- SnBr4 in P2_1/c, monoclinic, at 4 GPa: DFT (LDA) hole mass (harmonic mean over directions) 0.751 m_e